Computed values

Q: What does r²SCAN+D3(BJ) give for a sheet of Fe2NiTe2 in Ibam (1 layer)?
A: The workfunction is 4.29 eV.

Q: What does HSE06 hybrid DFT give for a substitutional arsenic impurity at the selenium site (site 1 of 5) in a sheet of NbW4S5Se5 (1 out of 10) (remark: doubtful)?
A: The workfunction is 5.67 eV.

Q: What does r2SCAN meta-GGA give for the (100) face of GdPt2Ge2 in No. 129 (8.5-Å-thick slab)?
A: The workfunction is 4.26 eV.

Q: What does r2SCAN meta-GGA give for the (100) face of Y2Au2Bi in No. 127 (7.9-Å-thick slab)?
A: The workfunction is 3.72 eV.

Q: What does HSE12s give for the (100) surface of KAu3Sn3 in Pmmn (7.0 Å film)?
A: The workfunction is 3.64 eV.

Q: What does DFT (PBEsol) give for the (100) surface of LaTi2Ga4 in I4/mmm (10.3 Å film)?
A: The workfunction is 4.35 eV.

Q: What does r2SCAN meta-GGA give for the (001) face of TaPt3Ni in No. 15 (8.9-Å-thick slab)?
A: The workfunction is 5.16 eV.

Q: What does DFT (PBEsol) give for the (11-20) surface of Co2Ag3Cu in P3m1 (5.4 Å film)?
A: The workfunction is 4.39 eV.

Task: estimate the HSE06 hybrid DFT result for the (100) face of Hf2IrSi2 in No. 71 (7.5-Å-thick slab).
Answer: workfunction 4.35 eV

Q: What does r²SCAN+D4 give for the (110) surface of AgCu in P4/mmm (6.1 Å film)?
A: The workfunction is 4.48 eV.

Task: estimate the DFT (PBEsol) result for the (11-20) face of KCrO2 in No. 194 (4.6-Å-thick slab) (remark: not the ground state).
Answer: workfunction 2.10 eV

Q: What does r2SCAN meta-GGA give for the (0001) surface of η-TiNi3 in P63/mmc (6.2 Å film)?
A: The workfunction is 5.01 eV.

Q: What does r2SCAN meta-GGA give for a (110) film of CaPtZn3 (about 10 Å thick ({112} on the underlying tetragonal axes), with La for the outermost Ca)?
A: The workfunction is 3.22 eV.

Task: estimate the HISS+SOC result for the (10-10) face of Y3PtAl3Ge2 in No. 189 (6.0-Å-thick slab).
Answer: workfunction 3.29 eV

Q: What does SG4 give for a (100) slab of SrPd4Si4 (thickness: approx. 8 Å, indexing: ordered cell)?
A: The workfunction is 4.07 eV.

Task: estimate the r2SCAN meta-GGA result for the (11-20) face of Hf4InC2As in No. 187 (6.7-Å-thick slab).
Answer: workfunction 3.57 eV